DFT results

Within r2SCAN+rVV10, AuSZr3 (space group Cmcm, no. 63) is found to have a density of 8.36 g/cm³, an energy above competing phases of 4 meV/atom, a cohesive energy of 6.00 eV/atom and a states at Fermi level of 0.86 per eV per atom.

Ag4Y3Zn4 (space group Immm, no. 71) was studied in r²SCAN, where its bulk modulus equals 76 GPa.

Within r²SCAN, the (310) surface of ordered Mg0.9375Zn0.0625S (space group Im-3m, no. 229) is found to have a surface energy of 0.65 J/m².

The (02-21) surface of NaNbO3 (space group R3c) was studied in r²SCAN, where its surface energy equals 1.05 J/m².

Within DD-r2SCANH with spin-orbit coupling, Hg2SnSe4 (space group I-4) is found to have an excess of the least direct gap over the band gap by DD-r2SCANH of 0.00 eV.

Within r2SCAN+rVV10, Hf11N12 (space group P-1, no. 2) is found to have an elongation of the equilibrium shape of 1.04, a flatness of the equilibrium shape of 1.08, a share of the equilibrium shape on its main form of face of 36 %, a mean surface energy of the equilibrium shape of 1.92 J/m², a formation energy of a 5 nm particle of -1.787 eV per atom and a sphericity of the equilibrium shape of 0.82.

A Zn interstitial in B3Ni7 (space group P63mc, no. 186) was studied in r²SCAN, where its change of the cell's net moment with one Zn atom added equals 0.00 μB.

Within the study of a defect (r2SCAN, against HSE06's band edges, with one trapped carrier's self-interaction removed), a Cu interstitial in CaO6SnTe (space group P312, no. 149) is found to have a defect's formation energy in mid-gap, under the growth that favours it of 1.07 eV and a mid-gap cost of interstitial Cu from its element of 0.78 eV.

The (211) surface of Au7Hg (space group Fm-3m, no. 225) was studied in PBEsol, where its surface energy equals 0.99 J/m².

AuO6Sc3 (space group P-1, no. 2) was studied in HSE06, where its net moment equals 0.00 μB per atom.

Within HSE06, monoclinic hafnium molybdate (space group C2/c, no. 15) is found to have a theoretical band gap of 4.44 eV.

Within r2SCAN+rVV10, AgF5InLi (space group C2/c, no. 15) is found to have a density of 4.88 g/cm³, an energy above competing phases of 46 meV/atom and a cohesive energy of 3.96 eV/atom.

Within r²SCAN, CuGe24P6PtSi32 (space group P1, no. 1) is found to have a density of 3.86 g/cm³, an energy above competing phases of 85 meV/atom and a cohesive energy of 4.24 eV/atom.

Within r²SCAN, the (001) surface of Sr3Si2As4 (space group C2/c) is found to have a surface energy of 0.46 J/m².

B2NbZr (space group Amm2, no. 38) was studied in r²SCAN, where its bulk modulus equals 219 GPa.

Within derived from a search for surface states (r2SCAN), MoO6Sr2Zn (space group I4/m, no. 87) (remark: may differ on a face or cut of like energy) is found to have a share of the crystal's semilocal gap that the face keeps of 81 %.